{"formula": "B2 ScAl", "case": "(110) facet, 11.8 Å film", "xc": "RPBE", "remark": "doubtful: it includes the strain energy of another functional's geometry", "surface energy [J/m²]": 1.16}
{"formula": "In2AlSb3", "sg": "P3m1", "xc": "PET-OMat-S (machine-learned potential)", "formation energy [eV per atom]": -0.11}
{"formula": "Si2CSn", "sg": "R3m", "case": "neutral Sn vacancy, 28-atom cell", "xc": "MS2", "theoretical gap between filled and empty levels [eV]": 0.000}
{"formula": "LuInO₃", "sg": "C2/m, monoclinic", "case": "(100) facet, 5.8 Å film", "xc": "PBE", "mean distance to the nearest neighbour [Å]": 2.148, "distance between the film's outermost nuclei [Å]": 4.395, "shortest distance between two atoms [Å]": 2.146}
{"formula": "MgCdZn₄O₆", "sg": "P3m1, trigonal", "case": "neutral O vacancy (site 1 of 6), 36-atom cell, from the pure elements", "xc": "LDA", "formation energy [eV]": 2.04}
{"formula": "MoSiC₂", "sg": "P6₃mc, hexagonal", "case": "(112̄0) facet, 4.6 Å film", "xc": "PET-MAD-S 1.6 (machine-learned potential)", "surface energy [J/m²]": 1.96}
{"formula": "Sn2Si6Ge5C3", "sg": "C2", "xc": "MACE-MPA-0 (machine-learned potential)", "remark": "doubtful: it relaxed to a cell whose proportions differ from the given one's by over 8%", "volume [Å³ per atom]": 18.4}
{"formula": "TiSi5C6", "sg": "P3m1", "case": "neutral Si-on-C antisite (site 4 of 6), 48-atom cell, from the pure elements", "xc": "r2SCAN", "remark": "doubtful: it includes the strain energy of another functional's geometry", "formation energy [eV]": 4.58}